Computed values

orthorhombic inverse perovskite Ca3GeO in No. 62 was studied in r²SCAN, where its gap slope with pressure equals -37.7 meV/GPa, its theoretical gap slope with log volume equals 2.36 eV, its theoretical least direct gap slope with log volume equals 2.36 eV and its hydrostatic bulk modulus equals 62.8 GPa.
Within r2SCAN+rVV10, C12H8MnN6O5 in P-1 is found to have a gap slope with pressure of -122 meV/GPa, a theoretical gap slope with log volume of 3.06 eV, a theoretical least direct gap slope with log volume of 2.93 eV, a log moment slope with log volume of -0.01 and a hydrostatic bulk modulus of 25.2 GPa.
Within r2SCAN+U, triclinic SrLa3Ti4O12 in No. 1 is found to have a gap slope with pressure of -25.7 meV/GPa, a theoretical gap slope with log volume of 4.26 eV, a theoretical least direct gap slope with log volume of 3.44 eV, a log moment slope with log volume of 0.63 and a hydrostatic bulk modulus of 166 GPa.
Within r²SCAN, LuY3O6 in C2 is found to have a gap slope with pressure of 20.7 meV/GPa, a theoretical gap slope with log volume of -3.16 eV, a theoretical least direct gap slope with log volume of -3.16 eV and a hydrostatic bulk modulus of 153 GPa.
trigonal AgNbF6 in No. 163 was studied in r²SCAN, where its gap slope with pressure equals -103 meV/GPa, its theoretical gap slope with log volume equals 0.94 eV, its theoretical least direct gap slope with log volume equals 0.89 eV and its hydrostatic bulk modulus equals 9.1 GPa.
Within r²SCAN, α-Zr2O(PO4)2 in No. 12 is found to have a gap slope with pressure of 27.7 meV/GPa, a theoretical gap slope with log volume of -1.81 eV, a theoretical least direct gap slope with log volume of -0.70 eV and a hydrostatic bulk modulus of 65.1 GPa.
orthorhombic AgHfF5 in No. 71 was studied in r²SCAN, where its gap slope with pressure equals -52.7 meV/GPa, its theoretical gap slope with log volume equals 2.08 eV, its theoretical least direct gap slope with log volume equals 1.58 eV and its hydrostatic bulk modulus equals 39.4 GPa.
Within r²SCAN, paracelsian (BaAl2Si2O8) is found to have a gap slope with pressure of 58.9 meV/GPa, a theoretical gap slope with log volume of -4.20 eV, a theoretical least direct gap slope with log volume of -4.08 eV and a hydrostatic bulk modulus of 71.2 GPa.